DFT results

OH-terminated anatase TiO₂(001) (4.7 terminal OH nm⁻²), C atom (bonded to 3 H and Si; one of 3 alike) of intact adsorbed SiMe3(NMe2), adsorbate coverage of 0.78 per nm² / r2SCAN+rVV10 (remark: the real surface's full reconstruction is left out; at best metastable, as a reacted form is lower) / C-H bond distance 1.09 Å / C-Si bond distance 1.86 Å / z coordinate relative to the highest non-hydrogen atom of the slab without adsorbate 1.6 Å
aqueous conversion of [MoO(NH3)(OH)3(H2O)] (distorted octahedral, doublet) to [MoO(NH3)(OH)3] (trigonal bipyramidal, doublet), stoichiometry completed with H₂O(l) / r2SCAN-D4/SMD//B3LYP-D4 with no outer waters (remark: not checked against measurements) / standard Gibbs energy change (ΔG°, 25 °C) -4.3 kJ/mol
CuCl* + * → Cu* + Cl* on Al-terminated θ-CuAl₂(001), with * a surface site / r2SCAN+rVV10//rev-vdW-DF2 (remark: this method puts whole depositions too far uphill; the surface itself rearranges) / surface reaction energy ΔE, each adsorbate in its own cell -0.06 eV
ZrO₂ in the tetragonal P42/nmc phase with 6.25% germanium substitution on the cation sublattice, on a (111) polar-phase template at -2% epitaxial strain, in its own energetically favored orientation, one Zr₃₀Ge₂O₆₄ quasirandom configuration / HSE06 on r2SCAN+rVV10 geometries (remark: not checked against measurements) / offset of the highest occupied level from that of the polar Pca2_1 film, aligned at the anions -0.09 eV / E_CBM − E_CBM(polar Pca21 film), aligned at the anions 0.27 eV
rutile TiO2, (101) film clamped to the lattice of RhO2, space group P21/c, the ideal rutile cell's axes / r2SCAN+rVV10 (remark: this method missed its lab check; r2SCAN+rVV10 missed a lab check of how strain shifts anatase's soft mode; undoped rutile TiO2 comes out much too soft) / soft-mode frequency (E ∥ a) 115 cm-1 / frequency of the b-polarised soft phonon 147 cm-1 / c-axis soft-mode frequency 115 cm-1 / soft-mode fraction of the ionic dielectric constant along a 0.75 / proportion of the ionic dielectric response along b arising from the soft phonon 0.93 / soft-mode dielectric strength normalised to the sum over all polar phonons (E ∥ c) 0.44
substitutional N on the O site in amorphous In-Ga-O (In:Ga = 1:5), O site, originally CN = 3 with r(O–Ga) = 1.84, 1.90, 1.98 Å / r2SCAN (remark: a learned potential made the glass; not checked against measurements, and a related check on crystals missed; a single hole may be bound too weakly; one site in one model; includes a lasting rearrangement of the glass) / acceptor level (0/−1) below E_c 0.87 eV / acceptor level (0/−1) above E_v 1.22 eV
OSG (SiCOH) with a Si-CH₂-Si to Si-O-Si ratio of 1:3 (Si₃₂C₁₆O₄₈H₃₂ cell), one Ar atom, at the diffusion bottleneck of one supercell, ring containing 11 Si, 3 C and 8 O, centred 0.89 Å from the nearest atom of the undistorted network, closest approach Ar···H 2.37 Å / r2SCAN+rVV10 (remark: not checked against measurements; the glass is a bond-switching model) / E_TS − E_gas for permeation (TS: highest point of the easiest path through the glass, gas: free-gas reference state) 1.12 eV / activation energy for diffusion, from the most stable site to the top of the easiest path through the glass 1.35 eV / ΔE_ZPE for the barrier to permeation 0.02 eV
dissociation step Al(CH₃CH(CH₂)CH₃)2F(ad) → Al(CH₃CH(CH₂)CH₃)2(ad) + F(ad) on the Al/Ni-terminated NiAl(110) slab / RPBE//rev-vdW-DF2 (remark: no saddle was found on the path; the top lies below the separated reactants or products) / energy barrier of the proposed pathway from the adsorbed reactant 0.33 eV / apparent barrier along the proposed path, referenced to the gas-phase reactant 0.16 eV
densified a-SiO₂, reaction Si-O + H2O → Si-OH + H-O of one molecule with one Si-O bond, at one 1.64 Å bond picked for a low product, with the attacked Si bonded to 4 O, and the leaving O to 2 Si at an angle of 123° to the bond, in the product / r2SCAN+rVV10 (remark: the glass is a bond-switching model) / Bader charge on Si at the site of attack 3.26 e / net Bader charge on the departing O -1.48 e / Bader charge of the oxygen from the molecule -1.47 e / q_Bader(transferred H) 0.67 e
dissociative (e,2e) reaction of gas-phase CFBr₃ leading to neutral CBr₃ and the F⁺ ion / ωB97M-V//ωB97X-D3(BJ) / thermochemical threshold at 0 K 21.92 eV
otherwise clean Si(001)-2×1, calculated in a cell of four dimers, reaction H* + H* → H2(g) (recombinative desorption) at neighbouring atoms of two dimers in one row (Si-H and Si-H), periodic surface cell, 1.18 nm² / r2SCAN+rVV10 (remark: this method missed its lab check on barriers; a bare dimer is flat rather than buckled in some state; a state with two lone dangling bonds may have a lower, spin-polarized form; an unconfirmed saddle) / E_act 2.26 eV / backward barrier from the adsorbed products 0.13 eV
gaseous IrCp, name: (cyclopentadienyl)iridium / ωB97X-D3(BJ) / distance from the Ir centre to the nearest ligand C atom 2.121 Å / longest center-to-ligand Ir–C distance 2.330 Å
InGaZnO₄ [No. 10], Oᵢ, Ga and Zn ordered in rows, charge +1, spin 1/2, about Cs symmetry, nucleus: In with 6 O at 2.16 to 2.24 Å, 4.64 Å from the atom with the most spin / r2SCAN on HSE06 geometries (remark: the state is in doubt) / e²Qq/h of ¹¹⁵In 179 MHz / integrated spin magnetization in the atom's Voronoi volume -0.001 electrons
the gas-phase ion-pair formation e⁻ + InH → In⁺ + H⁻ + e⁻ / r2SCAN-D4//ωB97X-D3(BJ) (remark: not checked against measurements) / thermochemical threshold at 0 K 7.65 eV
amorphous In-Ga-Zn oxide (In:Ga:Zn = 1:3:6), O atom (bonded to 4 Zn at 1.91 to 2.09 Å), defect-free, quenched sample 4 / r2SCAN (remark: such values missed their lab check; a learned potential made the glass) / ¹⁷O quadrupolar coupling constant C_Q 0.99 MHz / EFG tensor asymmetry 0.15
an isolated pair of neutral Ar and Ti atoms, lowest electronic state found, spin-unrestricted / scalar-relativistic r2SCAN / total spin squared ⟨S²⟩ at an interatomic distance of 3 Å 6.00
HF₂⁻-mediated Si–O bond scission in the SiO₂ model cluster Si(OH)₃-OSi(OH)₃ in water, explicit solvation by 2 further H2O, 1 mol dm⁻³ etchant, by an associative mechanism / r2SCAN-D4/SMD//B3LYP-D4 (remark: this method missed its lab check; the change with temperature is unreliable) / common logarithm of the transition-state theory (TST) rate per bond per second in 1 molar etchant at 80 °C 5.8
clean Rh(111) surface, Cl atom (in Cl2Si; bonded to Si, and to Rh of the surface) of reacted SiH2Cl2 (split into Cl2Si (on Rh) and 2 × H (on Rh)), adsorbate coverage of 1.01 per nm² / RPBE ΔSCF on r2SCAN+rVV10 geometries (remark: not checked against measurements; other products may be lower) / Cl 2p3/2 core-level shift (CLS) from Cl bound to Si in gas-phase SiH₂Cl₂ after conversion to the vacuum scale by adding the adsorbate-free surface's work function -2.57 eV
a-Ga-Zn-O (Ga:Zn = 2:1) containing an F_i defect, site of a twofold-coordinated fluoride anion at charge -1, F–Ga distances of 1.98 and 2.04 Å, Fermi energy at the conduction band edge, with respect to ½F₂ / r2SCAN (remark: a learned potential made the glass; not checked against measurements; one site in one model) / energy required to form the defect in charge state -1 -3.29 eV
amorphous Al₂O₃ with 7.2 F/nm², reaction AlCl* + 2 F* → Al vacancy + AlF2Cl(g) at a top Al atom (originally bonded to 2 O and 2 F), 1.11 nm^2 surface supercell / HSE06-D3(BJ)//r2SCAN+rVV10 (remark: not checked against measurements; one patch of a glass that a learned potential made; the surface is metastable, as it has a lower form) / energy to desorb the etch product 3.24 eV
CH₃CH₂CH₂(ads) → CH₃CHCH₂(ads) + H(ads) on NiSi(010) (Ni/Si termination, b < a < c) / harmonic transition-state theory on rev-vdW-DF2 (remark: this method missed its lab check on barriers) / lg(k_fwd/s⁻¹) at 200 °C 1.7 / lg(k_fwd/s⁻¹) at 300 °C 3.8 / lg(k_fwd/s⁻¹) at 400 °C 5.2 / log10(k_rev/s⁻¹) at 300 °C, per site at unit coverages -0.2
electron ionization of gaseous GeH₂(CO) with neutral loss of GeH₂ to leave CO⁺ and 2 free electrons / CCSD(T)//ωB97X-D3(BJ) (remark: not checked against measurements) / thermochemical threshold at 0 K 14.62 eV
BF₃ precursor or reactant on an unpassivated monoclinic ZrO₂(1̄11) surface, molecularly adsorbed at 0.75 per nm² / r2SCAN+rVV10 / net Bader charge of the adsorbate -0.03 e / vacuum level shift upon adsorption 0.59 eV
clean Al(111) surface, recoil ejection of Al from the surface, outermost Al atom (9 Al–Al bonds to the surface) given a recoil energy of 4.55 eV along the outward normal, 0.83 nm² cell, 0 K, single trajectory / r2SCAN molecular dynamics / mag. moment on the Al (atomic spheres, 9.26 fs) 0.00 μB / mag. moment on the Al (atomic spheres, 19.23 fs) 0.00 μB / mag. moment on the Al (atomic spheres, 28.04 fs) 0.00 μB / mag. moment on the Al (atomic spheres, 39.44 fs) 0.00 μB / mag. moment on the Al (atomic spheres, 52.13 fs) 0.00 μB / mag. moment on the Al (atomic spheres, 64.18 fs) 0.00 μB
gaseous Hdmpd, name: 2,4-dimethyl-1,3-pentadiene / B2GP-PLYP-D3(BJ)//ωB97X-D3(BJ) / IP_vert 8.38 eV / IE_ad 7.87 eV
HfSi [No. 62], Hf excess of 0.2 at.% / r2SCAN + transition-state theory with r2SCAN vibrations (remark: this method missed its lab check on diffusion in compounds; a lower path may exist) / E_a of Si net-transport diffusivity (not tracer) at 300 °C, ∥ c 3.56 eV / log10 D_Si (cm²/s) at 100 °C, ∥ c, net transport, not tracer -51.1 / log10 D_Si (cm²/s) at 300 °C, ∥ c, net transport, not tracer -34.2 / log10 D_Si (cm²/s) at 400 °C, ∥ c, net transport, not tracer -29.6 / D_0,c(Si), net-transport diffusivity, not tracer 0.001 cm²/s / activation volume for net-transport (non-tracer) diffusion of Si along the c axis 0.68 atomic volumes
Al6 cluster adsorbed on clean TiN(100), most stable three-dimensional or standing geometry / r2SCAN+rVV10 / closest Al···Al contact within the cluster 2.57 Å / closest contact with a surface N atom 1.95 Å / net spin magnetization of the cluster by Hirshfeld partitioning 0.0 μB / cluster–support adhesion energy, E_adh (gas-phase cluster fixed in the adsorbed geometry as reference, positive for binding) 9.48 eV
a-In–Ga–Zn–O with cation ratio In:Ga:Zn = 1:4:1, O atom (bonded to 1 In and 2 Ga; 2.73 Å from the defect) at an O vacancy holding two H (charge 0; as two H on metals; the missing O was bonded to 1 In and 2 Ga; nearest metals Ga at 2.1 Å, Ga at 2.4 Å, In at 2.5 Å, Ga at 2.9 Å and Ga at 3.3 Å) / LAK on r2SCAN geometries (remark: such values missed their lab check; a learned potential made the glass) / ¹⁷O quadrupolar coupling constant C_Q 4.18 MHz
gas-phase reaction MoCl4(PMe3)2 → MoCl3(PMe3)2 + Cl / ωB97M-V//PBE0-D3(BJ) / ΔH_diss(298 K) of the bond 306.9 kJ/mol / Gibbs free energy change of the reaction at 298 K and 1 bar 267 kJ/mol / Gibbs free energy change of the reaction at 500 K and 1 bar 239 kJ/mol / Gibbs free energy change of the reaction at 700 K and 1 bar 212 kJ/mol
the reaction Al(C2H5)2Br* → Al(C2H5)2* + Br* on Al-terminated Al3Ta(110) / RPBE//rev-vdW-DF2 (remark: this method puts whole depositions too far uphill) / surface reaction energy ΔE, each adsorbate in its own cell 0.17 eV
dissociative (e,2e) reaction of gas-phase GeF₂I₂ leading to neutral GeFI₂ and the F⁺ ion / ωB97M-V//ωB97X-D3(BJ) (remark: not checked against measurements) / thermochemical threshold at 0 K 22.35 eV
clean (1̄11) face of HfO₂ in the monoclinic phase, N atom (bonded to 2 C and Si, and to Hf of the surface) of intact adsorbed SiMe3(NMe2), adsorbate coverage of 0.76 per nm² / HSE06 ΔSCF on r2SCAN+rVV10 geometries (remark: its lab check passed, but had no case like this) / N 1s XPS binding energy referred to the vacuum level of the surface before adsorption and calibrated to a single measured peak 404.45 eV